Q: What does r²SCAN+rVV10 give for C<sub>22</sub>H<sub>28</sub>I<sub>2</sub>N<sub>4</sub>O<sub>2</sub>PtS<sub>2</sub> in P-1?
A: The per-atom electron population of the occupied I(5p) states is 5.4 and the centroid of the occupied I 5p PDOS (E<sub>VBM</sub> = 0) is -1.16 eV.